Calculated properties

crystal & symmetry & system & functional & distance from the F atom to its nearest neighbour, Bi (charge +1) [Å] & displacement of the F atom from the lattice site (charge +1) [Å] & distance from the F atom to its nearest neighbour, Bi (charge -1) [Å] & displacement of the F atom from the lattice site (charge -1) [Å] \\
\hline
Bi$_{3}$SbTe$_{6}$ & R$\bar{3}$m & Te-site F, ordered-alloy cell, site 3a, Bi coordination number 6, mean interatomic distance to these Bi atoms 3.26 Å & HSE06 & 2.49 & 1.20 & 2.56 & 1.31 \\